We ran r2SCAN+rVV10 on a (110)-oriented AgCs2F6Sc surface [#225] (6.3 Å thick film) and found that its E_vac − E_CBM is 3.0 eV.
We ran DFT (r2SCAN) on a (100)-oriented FeMnSn4 surface [#97] (12.9 Å thick film) (remark: doubtful: it includes the strain energy of another functional's geometry) and found that its specific surface energy is 0.9 J/m2.
When the (001) surface of InNiO3 [Pnma] (5.1 Å film) is calculated with DFT (r2SCAN), the mean nearest-neighbour distance is 1.923 Å, the extent of the slab's atomic coordinates along the surface normal is 4.159 Å and the shortest interatomic distance is 1.844 Å.
When the (001) surface of AlSn4 [Ccce] (13.2 Å film) is calculated with EV93, the vacuum work function is 3.8 eV.
We ran vdW-DF2 on a (11-20)-oriented CuGa4Ni2Y surface [#166] (4.1 Å thick film) and found that its density of states within about 0.2 eV of the Fermi energy is 0.660 states/eV per atom.
When Al4La2Si3Sn [#38] is calculated with hybrid DFT (HSE06), the volume is 21 Å3/atom.
When a (100)-oriented Cd5Se3Te2 surface [#119] (4.4 Å thick film) is calculated with DFT (LDA), the E_vac − E_CBM is 3.9 eV.
When a (101)-oriented Al4Ta2Zr surface [#139] (8.4 Å thick film) is calculated with DFT-PBEsol, the density of states within about 0.2 eV of the Fermi energy is 0.737 states/eV per atom.
When zircon-type ZrSiO4 is calculated with MS2, the calculated widest DOS gap near the Fermi level EF is 5.030 eV and the calculated gap between the highest occupied and lowest unoccupied levels is 5.030 eV. When ZrSiO4 (I41/amd) is measured, the band gap is 6.5 eV (body-centred tetragonal, approximate experimental value).
We ran DFT-PBEsol on a (10-11)-oriented α-titanium surface (6.6 Å thick film) and found that its vacuum work function is 4.0 eV. As measured, Ti (P63/mmc) has a work function of 4.3 eV (approximate value).
When Se substituting for S in Pd3In2S2 [R-3m] (1 in 8) is calculated with DFT (r2SCAN), the lattice parameter a is 5.797 Å, the c lattice constant is 13.74 Å, the average of the 3 shortest interatomic distances from the doping site is 2.451 Å and the relative change in volume per atom is 0.605 %.
We ran DFT (r2SCAN) on a neutral H interstitial in elpasolite Cs2NaBiF6 [Fm-3m] (30-atom cell) and found that its largest atomic shift in the host crystal is 1.099 Å.
We ran DFT-PBEsol on a sodium-on-copper substitution (NaCu) in L12 AuCu3 [#221] (on 1 of 24 sublattice sites) and found that its density of states within about 0.4 eV of the Fermi energy is 0.290 states/eV per atom.
When a (11-20)-oriented Mg2SSe4Zn3 surface [#160] (6.0 Å thick film) is calculated with r2SCAN+SOC (remark: doubtful: it includes the strain energy of another functional's geometry), the specific surface energy is 0.5 J/m2.
We ran DFT (r2SCAN) on AuBiInNi3 [#156] and found that its density of states within about 0.2 eV of the Fermi energy is 0.435 states/eV per atom.
When the (001) surface of Cr2Hf2C3 [C2/m] (4.8 Å film) is calculated with DFT (r2SCAN) (remark: doubtful), the specific surface energy is 2.1 J/m2.
We ran hybrid DFT (HSE06) on caesium tetraiodomercurate (Cs2HgI4) [#4] and found that its calculated widest DOS gap near the Fermi level EF is 2.958 eV and its calculated gap between the highest occupied and lowest unoccupied levels is 2.958 eV.
We ran hybrid DFT (HSE06) on BaCaSr2Zn2Bi4 [Cm] and found that its alloy formation enthalpy from the Cmc21 parent compounds BaSrZnBi2 and CaSrZnBi2 is 4.050 meV per atom.
When a lanthanum-on-cerium substitution (LaCe) in CeIr2Sn2 [#67] (on 1 of 6 sublattice sites) is calculated with DFT-PBEsol, the lattice parameter a is 6.216 Å, the cell parameter along the b axis is 6.223 Å, the c lattice constant is 10.88 Å, the average of the 16 shortest interatomic distances from the doping site is 3.438 Å and the relative change in volume per atom is 0.428 %.
We ran DFT (r2SCAN) on the (11-20) surface of BaSrF2 [R-3m] (4.4 Å film) and found that its mean nearest-neighbour distance is 2.410 Å, its extent of the slab's atomic coordinates along the surface normal is 2.458 Å and its shortest interatomic distance is 2.359 Å.
We ran DFT (LDA) on Zn substituting for Ga (next to 2 N) in Ga4NAs3 [Amm2] (1 in 16) (remark: doubtful: it includes the strain energy of another functional's geometry) and found that its substitution energy is 0.1 eV.
When a neutral oxygen monovacancy (VO) (site 2 of 3) in double perovskite CrMn2O6Sb (40-atom simulation cell) is calculated with hybrid DFT (HSE06) (remark: not the ground state), the calculated widest DOS gap near the Fermi level EF is 2.179 eV, the calculated gap between the highest occupied and lowest unoccupied levels is 2.179 eV, the total spin magnetic moment of the cell is 52 Bohr magnetons and the highest spin magnetic moment among all atomic sites is 4.397 Bohr magnetons.
When the (10-10) surface of ZrAuIn [P-62m] (12.4 Å film) is calculated with DFT (LDA), the vacuum work function is 3.8 eV.
When a cobalt-on-nickel substitution (CoNi) in Fe4MnNi2Pt3 [#12] (on 1 of 6 sublattice sites) is calculated with BEEF-vdW (remark: doubtful: the result may owe much to the strain of another method's geometry), the density of states within about 0.4 eV of the Fermi energy is 0.822 states/eV per atom, the spin polarization P close to the Fermi level is -51.07 %, the total spin magnetic moment of the cell is 54.03 Bohr magnetons and the highest spin magnetic moment among all atomic sites is 3.482 Bohr magnetons.
We ran DFT (r2SCAN) on Bi substituting for Fe in Ba2FeWO6 [Fm-3m] (1 in 4) (remark: doubtful: the run may have ended in a false, metastable or unconverged electronic or spin state) and found that its density of states within about 0.4 eV of the Fermi energy is 0.147 states/eV per atom and its spin polarization P close to the Fermi level is -98.17 %.
When neutral interstitial lithium (Li(i)) in I6NbV [#162] (24-atom simulation cell) is calculated with N12 (remark: doubtful: the moment doesn't fit the electron count, so bands are partly filled on this k-mesh), the total spin magnetic moment of the cell is 9.51 Bohr magnetons and the highest spin magnetic moment among all atomic sites is 2.130 Bohr magnetons.
When V4CP2N [P-3m1] is calculated with DFT (r2SCAN), the density of states within about 0.4 eV of the Fermi energy is 0.599 states/eV per atom.
When N substituting for C in Hf4AuC2S [P-6m2] (1 in 8) is calculated with OFR2, the density of states within about 0.4 eV of the Fermi energy is 0.425 states/eV per atom.
When a (001)-oriented perovskite GaO3Y surface [#62] (10.5 Å thick film) is calculated with r2SCAN+D3(BJ), the E_vac − E_CBM is 3.0 eV.
We ran DFT (r2SCAN) on a neutral Si-on-Ge antisite (site 5 of 6) in Ge6Si5C [Pm] (72-atom cell) and found that its average outward displacement of the defect's nearest neighbors is -0.035 Å and its largest atomic shift in the host crystal is 0.037 Å.
When an indium-on-tin substitution (In(Sn)) (site 2 of 4) in S3Se7Sn4V [#156] (on 1 of 12 sublattice sites) is calculated with HISS, the highest spin magnetic moment among all atomic sites is 1.947 Bohr magnetons.
We ran DFT-PBEsol on a (0001)-oriented MnNi3 surface [#194] (6.1 Å thick film) and found that its highest spin magnetic moment among all atomic sites is 3.436 Bohr magnetons.